DFT results

[r²SCAN + T-matrix and Boltzmann transport] 4H-SiC (P63mc), F on C's site, 4H polytype, hexagonal (h) C site, charge +1, F relaxed off the site, no free-carrier scattering, 1e20 defects/cm³, averaged over directions (remark: this method missed its lab check on dopants that give free carriers; the defect's scattering is probably a little low): lattice thermal conductivity at 300 K (free paths limited by boundaries to 20 nm) = 24.2 W/(m K), lattice thermal conductivity at 300 K (free paths limited by boundaries to 100 nm) = 48.1 W/(m K), lattice thermal conductivity at 300 K (free paths limited by boundaries to 1000 nm) = 77.7 W/(m K)
[r²SCAN + T-matrix and Boltzmann transport] aluminium nitride, As in an interstitial position (As_i), charge -1, no free-carrier scattering, 1e20 defects/cm³ (remark: this method missed its lab check on dopants that give free carriers; the defect's scattering is probably a little low; rough, as an atom is too loosely held to be harmonic): lattice thermal conductivity at 300 K (perpendicular to c) = 64.1 W/(m K), lattice thermal conductivity at 300 K (along c) = 78.2 W/(m K)